Computed values

Task: estimate the r2SCAN+rVV10 result for SrPS4 in P-1.
Answer: cell volume per atom 24.8 Å3/atom

Task: estimate the rev-vdW-DF2 result for Mo2STeSe2 in Pm.
Answer: N(E) within ~0.4 eV of E_F 0.354 states/eV per atom and mixing enthalpy with respect to Pm Mo2STe3 and Pm Mo2SSe3 -13.00 meV/atom

Q: What does r2SCAN meta-GGA give for silver substituting for magnesium (Ag(Mg)) in MgCa5 in P-6m2 (site fraction 1/4)?
A: The ΔE_sub is -0.97 eV.

Q: What does PET-OMAD-S (machine-learned potential) give for ZnSiAsP in I2_12_12_1?
A: The K_0 is 79 GPa.

Q: What does HSE06 hybrid DFT give for the Au4ZrSc5 (110) surface in P4/mmm (4.7 Å thick)?
A: The WF is 3.55 eV.

Q: What does SevenNet-l3i5 (machine-learned potential) give for KCsTeCl4I2 in I-4m2?
A: The mixing enthalpy with respect to I4/mmm Cs2TeCl4I2 and I4/mmm K2TeCl4I2 is 4.033 meV/atom.

Q: What does GAM give for hydrogen substituting for oxygen (H(O)) (site 1 of 2) in ZnSrO2 in Pna2_1 (site fraction 1/16) (remark: doubtful: it includes the strain energy of another functional's geometry)?
A: The ΔE_sub is 5.15 eV.

Task: estimate the r2SCAN meta-GGA result for a 2D sheet of Sr2TeBr2 in R-3m (3-layer).
Answer: ionization potential 6.13 eV

Q: What does r2SCAN+D3(BJ)-ATM+SOC give for indium substituting for mercury (In(Hg)) in Zn3HgS4 in P-43m (site fraction 1/4)?
A: The ΔE_sub is 0.34 eV.

Task: estimate the r2SCAN meta-GGA result for Lu4Sc3LaS12 in Pm.
Answer: formation energy from the elements -2.21 eV/atom

Q: What does HSE06 hybrid DFT give for NiPd2Sb6 in P-31m?
A: The calculated E_g is 0.00 eV.

Q: What does r2SCAN meta-GGA give for silver substituting for platinum (Ag(Pt)) in Ga2PdPtLa in Cmme (site fraction 1/6)?
A: The N(E) within ~0.4 eV of E_F is 0.585 states/eV per atom.

Task: estimate the r2SCAN+SOC result for Ga3Zn3Hf in R-3m.
Answer: N(E) within ~0.4 eV of E_F 0.263 states/eV per atom

Task: estimate the SevenNet-0 (machine-learned potential) result for selenium substituting for oxygen (Se(O)) (site 2 of 2) in 6H-RuBaO3 (site fraction 1/18).
Answer: ΔE_sub 2.94 eV

Task: estimate the HSE06 hybrid DFT result for a neutral hydrogen interstitial defect (H(i)) in Hf6N5 in C2/m (N-rich environment, 33 atoms per supercell) (remark: doubtful: it includes the strain energy of another functional's geometry).
Answer: E_f -0.15 eV

Task: estimate the HSE06 hybrid DFT result for silicon substituting for sulfur (Si(S)) in kesterite-type SnZnCu2S4 (site fraction 1/16) (remark: doubtful: the cell isn't fully relaxed).
Answer: calculated max. energy gap near E_F 0.261 eV and calculated occupied-unoccupied gap 0.124 eV

Q: What does r2SCAN+rVV10 give for the Al6CoGe2 (10-10) surface in P-62m (23.0 Å thick)?
A: The WF is 4.04 eV.

Task: estimate the DFT (PBEsol) result for a neutral vacancy on the palladium sublattice (V(Pd)) in Au7Pd in Fm-3m (Pd-rich environment, 32 atoms per supercell).
Answer: E_f 1.09 eV

Task: estimate the GAM result for the Ga5PtRh4 (110) surface in P4/mmm (6.2 Å thick).
Answer: N(E) within ~0.2 eV of E_F 0.514 states/eV per atom

Task: estimate the TM result for a neutral calcium interstitial (Ca(i)) in PtRhCa6 in Amm2 (pure-element reservoirs, 24-atom supercell) (remark: doubtful: it includes the strain energy of another functional's geometry).
Answer: E_f 2.10 eV

Q: What does DD-RSH-CAM give for Au substituting for Te (6-fold site) in Te4O9 in R-3 (1 in 8)?
A: The calculated max. energy gap near E_F is 2.343 eV, the calculated occupied-unoccupied gap is 0.000 eV, the cell spin magnetic moment is 1 μ_B and the largest single-site spin moment (m_max) is 0.091 μ_B.

Task: estimate the rMS-RPBEl result for antimony substituting for selenium (Sb(Se)) (site 7 of 7) in Sn3GeSSe7 in P3m1 (site fraction 1/28) (remark: doubtful: it includes the strain energy of another functional's geometry).
Answer: ΔE_sub 1.65 eV

Task: estimate the HSE06 hybrid DFT result for the ScY2Mg (110) surface in P4mm (12.4 Å thick).
Answer: WF 3.14 eV

Q: What does DFT-LDA give for the AlCrF6 (11-20) surface in R-3 (7.4 Å thick)?
A: The ionization potential is 7.78 eV.

Q: What does r2SCAN meta-GGA give for the (11-20) surface of Y2CF2 in P-3m1 (5.4 Å film)?
A: The specific surface energy is 1.76 J/m^2.

Task: estimate the LC-ωPBE result for magnesium substituting for cadmium (Mg(Cd)) (site 2 of 2) in Hg2Cd3Se5 in Cm (site fraction 1/9).
Answer: calculated max. energy gap near E_F 5.483 eV and calculated occupied-unoccupied gap 5.483 eV

Task: estimate the SCAN0 result for a neutral silicon-on-germanium antisite defect (Si(Ge)) (next to 2 Ge and 2 Si) in Ge5Si9C2 in Pm (32 atoms per supercell) (remark: doubtful).
Answer: calculated max. energy gap near E_F 0.546 eV and calculated occupied-unoccupied gap 0.546 eV

Q: What does HSEsol give for Zn3PtY2 in Pmm2?
A: The N(E) within ~0.4 eV of E_F is 0.518 states/eV per atom.

Task: estimate the MS0 result for Ti3NTe in Cmcm.
Answer: N(E) within ~0.4 eV of E_F 0.669 states/eV per atom

Q: What does TASK give for the BeSiSb2 (110) surface in I-42d (10.2 Å thick)?
A: The ionization potential is 4.84 eV.

Task: estimate the DFT-LDA result for MoTa2Ti in Immm.
Answer: calculated E_g 0.00 eV

Q: What does HSE06 hybrid DFT give for the (100) surface of Ta5Mo2 in I4/mmm (8.1 Å film)?
A: The calculated E_g is 0.00 eV.